We ran DFT-HSE06 on tetragonal Ca$_{3}$BN$_{3}$ (No. 123) and found that its net magnetic moment μ is 0.0 μ_B/atom.